First-principles data

formula  space group  case  theory  work function [eV]
tetragonal IrPd₂NiGe₂  P4/nmm  (100) facet, 7.4 Å film  PBE  4.69